Calculations on monolayer BiOI on In(001) with r2SCAN+rVV10 with HSE06 band edges (remark: this method failed a lab check: a barrier's change between two contacts, against spectra) yield a Schottky barrier height for electrons of -0.533 eV.

With r2SCAN+rVV10, we obtain for the LaZn5(10-10) [P6/mmm]/CaAgAs(10-10) [P-62m] interface an interface dipole potential step ΔV of 0.32 eV.

With r2SCAN, we obtain for Cu2MnCr3O8 [R-3m] a T_Curie of 56 K, a magnetic ordering temperature in the mean-field approximation of 69 K, a Curie-Weiss temperature θ_CW of 68 K, a magnon bandwidth of 28 meV, a D_sw of 80 meV Å² and an exchange stiffness A of 2.4 pJ/m.

With r2SCAN with HSE06 band edges, we obtain for Sc incorporated on the Hf sublattice (Sc_Hf) in Hf2(CN2)N2 [P-3m1] (chemical potentials set by the host's decomposition products) a defect formation energy E^f for a mid-gap Fermi level of 0.58 eV.